Calculated properties

PBEsol gives Fe₂₅Ir₂ (R3m, No. 160) (two solute atoms far from each other) (remark: doubtful) a DOS within ~0.4 eV of EF of 1.439 states/eV per atom, a spin polarization near the Fermi level of 1.10 %, a net spin magnetization integrated over the cell of 0.210 μ_B and a largest on-site spin moment of 1.153 μ_B.
r²SCAN+D3(BJ)-ATM predicts that a neutral In-on-Zr antisite defect (In_Zr) (site 1 of 2) in Zr₃In (I4/mmm, No. 139) (supercell of 36 atoms) has a DOS within ~0.4 eV of EF of 0.880 states/eV per atom.
LDA predicts that MgLaSn (P6₃/mmc, No. 194) has a DOS within ~0.4 eV of EF of 0.510 states/eV per atom.
HSE06+D3(BJ) predicts that a Ti atom occupying a Bi lattice site (Ti_Bi) (site 2 of 2) in CuBi₄Te₇ (P3̄m1, No. 164) (site fraction 1/12) has a DOS within ~0.4 eV of EF of 0.307 states/eV per atom.
HSE06 predicts that MnPt2Cu5 (Pbam) has a DOS within ~0.4 eV of EF of 0.195 states/eV per atom and a largest on-site spin moment of 4.330 μ_B.
r²SCAN+rVV10 predicts that a Fe atom occupying a Rh lattice site (Fe_Rh) (next to 12 Rh) in TaRh₇ (Fm3̄m, No. 225) (site fraction 1/28) has a DOS within ~0.4 eV of EF of 0.952 states/eV per atom, a spin polarization near the Fermi level of -3.41 % and a largest on-site spin moment of 3.346 μ_B.
HSEsol gives a neutral Pt vacancy (V_Pt) in TiPtNiZn (I4̄m2, No. 119) (supercell of 32 atoms) (remark: doubtful: the average over energy may be far from the value at the Fermi level itself, and can even change the other way) a DOS within ~0.4 eV of EF of 0.297 states/eV per atom.
r²SCAN+rVV10+SOC predicts that an In atom occupying a Ta lattice site (In_Ta) (11-fold site) in pentatantalum trisilicide (Fmmm, No. 69) (site fraction 1/20) has a DOS within ~0.4 eV of EF of 0.329 states/eV per atom.
HSE06 predicts that neutral N in an interstitial position (Nᵢ) in Ti₃Nb₂Al₂C₃ (R3̄m, No. 166) (supercell of 40 atoms) has a DOS within ~0.4 eV of EF of 0.289 states/eV per atom.
BEEF-vdW gives Cu2SnTe3 (Cm) a DOS within ~0.4 eV of EF of 0.280 states/eV per atom.
r²SCAN+SOC gives a neutral Mg vacancy (V_Mg) (12-fold site) in Ba₂Mg₁₇ (R3̄m, No. 166) (supercell of 38 atoms) a DOS within ~0.4 eV of EF of 0.501 states/eV per atom.
r2SCAN gives a neutral Ir-on-Ni antisite defect (Ir_Ni) in Hf₅IrNi₂ (Fmmm, No. 69) (supercell of 32 atoms) a DOS within ~0.4 eV of EF of 0.909 states/eV per atom.